First-principles data

Q: What does DFT-HSE06 give for NaSbTe2 (space group R-3m)?
A: The strongest IR peak position in HSE06 is 52 1/cm, the band strength A of the most intense infrared absorption with the HSE06 hybrid functional is 1823 km/mol per formula unit, the total IR intensity per unit volume (HSE06) is 17.59 km/mol per Å³, the HSE06 intensity of the strongest IR band as a share of the total IR intensity is 82 % and the maximum phonon frequency ω_max at Γ (HSE06, no NAC) is 168 1/cm.

Q: What does DFT-HSE06 give for Ruddlesden-Popper ZrBa2O4 (remark: with a line 95% as strong at 322 cm⁻¹)?
A: The strongest IR peak position in HSE06 is 225 1/cm.

Task: estimate the DFT-HSE06 result for ZnMg14CuO16 (space group Pmmm).
Answer: strongest IR peak position in HSE06 388 1/cm, band strength A of the most intense infrared absorption with the HSE06 hybrid functional 5034 km/mol per formula unit, total IR intensity per unit volume (HSE06) 65.31 km/mol per Å³, HSE06 intensity of the strongest IR band as a share of the total IR intensity 26 % and maximum phonon frequency ω_max at Γ (HSE06, no NAC) 633 1/cm

Task: estimate the DFT-HSE06 result for inverse trirutile WCr2O6.
Answer: strongest IR peak position in HSE06 607 1/cm, band strength A of the most intense infrared absorption with the HSE06 hybrid functional 3917 km/mol per formula unit, total IR intensity per unit volume (HSE06) 130.14 km/mol per Å³, HSE06 intensity of the strongest IR band as a share of the total IR intensity 32 % and maximum phonon frequency ω_max at Γ (HSE06, no NAC) 888 1/cm